[r²SCAN] indium zinc oxide (amorphous, 1 In per 5 Zn), Zn atom (bonded to 4 O; 3.41 Å from the defect) at an O vacancy with one H 2.6 Å away (charge +1; as H on metal; the missing O was bonded to 1 In and 3 Zn; the metals nearest to the vacant site are Zn at 2.4 Å, Zn at 2.6 Å, Zn at 2.7 Å, In at 2.9 Å and Zn at 3.1 Å) (remark: not checked against measurements; a learned potential made the glass; includes a lasting rearrangement of the glass; without the cell's charged background, about 0.2 eV higher per unit of positive charge; with the core hole its sign may differ): ΔE_B(Zn 1s, initial state) with respect to the pristine-film Zn average = 0.15 eV, initial-state chemical shift of the Zn 1s XPS binding energy from the same atom's defect-free value = 0.01 eV
[LAK on r2SCAN geometries] amorphous In-Ga-Zn oxide (In:Ga:Zn = 3:1:1), Ga atom (bonded to 5 O at 1.87 to 2.08 Å), defect-free, quenched sample 8 (remark: such values missed their lab check; a learned potential made the glass): ⁷¹Ga NMR quadrupolar coupling parameter C_Q = 11.3 MHz
[ωB97M-V//ωB97X-D3(BJ)] gas-phase dissociation ScCl2(NMe2)⁺ → ScCl(NMe2) + Cl⁺ (remark: not checked against measurements): dissociation energy D_0 = 10.14 eV
[rev-vdW-DF2] atomic C on Al–Co-terminated CoAl(110) in the presence of 6.6 adsorbed AlCl per nm², slab cell with a surface area of 0.91 nm²: adsorbate net charge from Bader charge analysis = -1.59 e, adsorbate-induced work function change = -0.07 eV, harmonic ν_max of the adsorbate = 871 cm^-1